DFT results

Crystal	Space group	Case	experiment	Method	Result
tetragonal ordered Sc0.5In0.5N	P-4m2, tetragonal	-	-	PBE	formation energy -0.75 eV per atom
MgZnSe2	R-3m	+1.12% shear strain between [11-20] and [0001]	-	r²SCAN	calculated energy band gap 0.83 eV
GaBP2	R3m	+3% biaxial strain in the (0001) plane, other dimensions held	-	PET-MAD-S 1.6+D3(BJ) (machine-learned potential)	energy relative to the unstrained structure 21.45 meV/atom; mean in-plane stress (negative in compression) 6.948 GPa
trigonal HfTi2C3	P-3m1, trigonal	-	-	PBEsol	wavenumber of the lowest-lying optical phonon at the Brillouin zone centre (negative if imaginary) 167.6 cm^-1; e-ph resistivity at room temperature (I ∥ ab) 14.51 micro-ohm cm; phonon-limited electrical resistivity ρc at room temperature 12.99 micro-ohm cm; total EPC strength λ 0.206; electronic mean free path ℓ at room temperature 20.26 nm
tetragonal YRh2Ge2	I4/mmm, tetragonal	-	-	PBE	electronic DOS in a window of about ±0.2 eV centered on the Fermi energy 0.513 states/eV per atom
rhombohedral LaAlO3	R-3c, rhombohedral	P = 1.5 GPa	LaAlO3 (rhombohedral perovskite, R-3c) at ambient pressure: density 6.51 g/cm³; LaAlO3 (rhombohedrally distorted perovskite, R-3c) at ambient pressure: a = 3.79 Å (pseudo-cubic cell)	PBEsol	a-axis lattice constant 5.339 Å; length of lattice vector c 13.01 Å; calculated density 6.633 g cm⁻³; average nearest-neighbor distance 2.011 Å; minimum first-shell distance around La 2.482 Å; longest center-to-vertex distance in the La coordination polyhedron 2.857 Å
rhombohedral K4ZnAs2	R-3m, rhombohedral	P = 1 GPa	-	HSE06@PBE	calculated energy band gap 1.47 eV
villiaumite (NaF)	-	-	shear modulus 30.7 GPa, Young's modulus 76 GPa, C11 97 GPa (NaCl type, single crystal, 300 K), C12 24.2 GPa (cubic, single crystal, 298 K), C44 28 GPa (villiaumite, single crystal, 298 K), Poisson's ratio 0.24 (cubic, 293 K, polycrystal average from single-crystal data)	PBE	arithmetic mean of the Voigt and Reuss shear moduli 30.09 GPa; E_VRH 74.11 GPa; single-crystal elastic constant C11 93.92 GPa; single-crystal elastic constant C12 22.02 GPa; single-crystal elastic constant C44 26.72 GPa; Poisson's ratio (Voigt–Reuss–Hill average) 0.231